First-principles data

HSE gives a vacancy–Be defect pair (v_{Ga}–Be_{Ga}) in zinc-blende GaAs (remark: Be_Ga–v_Ga can rearrange into a lower defect; shallow levels aren't counted) a lowest charge at which the defect is stable of -4 e.